DFT results

## fergusonite YNbO4 in #15, [001] axis strained uniaxially by +2.25%
GGA-PBEsol results
hole eff. mass (directional harmonic avg.): 1.716 m_0
E_strain: 4.067 meV/atom
uniaxial tensile stress (negative in compression): 4.605 GPa